Simulation summary

r2SCAN run on orthorhombic CaBi2 [Cmcm], (001) surface, thickness t = 9.1 Å (remark: doubtful) finished: electronic density of states near the Fermi level (within about 0.2 eV) = 0.486 states/eV per atom
PBEsol run on tetragonal GeSi5N8 [I-4], Ga atom occupying a Si lattice site (site 1 of 2), 1 out of 10 finished: energy of substitution = 3.10 eV
SevenNet-0 (machine-learned potential) run on 1T-SnS2 (remark: doubtful: it includes the strain energy of another functional's geometry) finished: formation energy per atom = -0.36 eV atom⁻¹; vs observed: formation enthalpy -153.55 kJ/mol (298 K)
WC run on rhombohedral MgCdSSe [R3m], (11-20) surface, thickness t = 4.2 Å finished: conduction band minimum below the vacuum level = 3.43 eV
MACE-MPA-0 (machine-learned potential) run on monoclinic Mg4Ni3 [C2/m], (001) surface, thickness t = 16.0 Å finished: surface formation energy = 1.06 J/m²
PBE+D3(BJ) run on monoclinic W2MoS6 [Cm], neutral vacant W site (site 1 of 2), 27-atom cell, μi = μi(pure element) finished: defect formation energy = 6.74 eV
rVV10 run on SnGeS2 [Pmc21], sheet, 5 layers (remark: doubtful: the gap is so narrow that the bands may be crossed or inverted) finished: calculated band gap Eg = 0.14 eV
Stillinger-Weber (force field) run on cubic Zn4Se3S [P-43m] finished: volume per atom = 22.1 Å³/atom
MACE-MPA-0 (machine-learned potential) run on monoclinic Mg2GeSiN4 [P2_1], Al atom occupying a Si lattice site, 1 out of 4 finished: energy of substitution = 1.16 eV
PBE run on tetragonal La6GaAs [P4/mmm] finished: a = 4.908 Å, lattice parameter c = 9.800 Å
PBEsol run on orthorhombic MnP [Pnma], (100) surface, thickness t = 10.3 Å finished: surface formation energy = 2.90 J/m²
r2SCAN run on wurtzite ZnSe finished: a = 3.998 Å, lattice parameter c = 6.570 Å, ρ = 5.270 g/cm^3, mean distance to the closest neighbouring atom = 2.452 Å, min. internuclear distance = 2.452 Å; vs observed: a = 4.01, c = 6.54 Å (wurtzite), density 5.266 g/cm³ (wurtzite)
PET-MAD-S 1.6 (machine-learned potential) run on monoclinic LiAgF4 [P2_1/c] finished: formation energy per atom = -1.87 eV atom⁻¹
PBE run on monoclinic HfZrTi2S8 [P2] finished: mean bond length at the Zr site for 6-fold coordination = 2.557 Å, mean bond length at the Hf site for 6-fold coordination = 2.540 Å
vdW-DF2 run on body-centered cubic K, (110) surface, thickness t = 14.8 Å finished: surface formation energy = 0.19 J/m²; vs observed: K (Im-3m): mean surface energy 0.12 J/m²
r2SCAN run on 4H-ZnS, In atom occupying a Zn lattice site (site 1 of 2), 6.25% In-doped (remark: doubtful: the moment doesn't fit the electron count, so bands are partly filled on this k-mesh) finished: total spin moment ms of the cell = 0.781 Bohr magnetons, largest local spin magnetic moment μ_spin = 0.212 Bohr magnetons
PET-OMAD-S (machine-learned potential) run on monoclinic BiAs [C2/m] finished: formation energy per atom = 0.05 eV atom⁻¹
PBE+D3(BJ) run on rhombohedral BiSbSTe2 [R3m], two-dimensional structure, number of layers: 1 finished: mean distance to the closest neighbouring atom = 2.962 Å, thickness between the outermost atoms = 6.969 Å, a = 4.172 Å
PBE run on monoclinic HfGeN2O [Cc] finished: low-frequency dielectric constant = 7.5
SevenNet-l3i5 (machine-learned potential) run on hexagonal AlIn2GaO6 [P-6m2], Sn atom occupying an In lattice site, 1 out of 6 finished: energy of substitution = 0.74 eV
LDA run on SnGe [P63mc], (10-10) surface, 3.7 Å film, hydrogen-capped finished: conduction band minimum below the vacuum level = 3.67 eV
PBEsol run on rhombohedral InGaP2 [R3m], Cd atom occupying an In lattice site (site 1 of 2), 1 out of 8 finished: energy of substitution = 0.83 eV
PBEsol run on SiGe [C2/c], (001) surface, 5.6 Å film, hydrogen-capped finished: valence band maximum below the vacuum level = 5.26 eV
PET-MAD-S 1.6 (machine-learned potential) run on monoclinic SnGe4Se2Te3 [Cm] finished: formation energy per atom = -0.12 eV atom⁻¹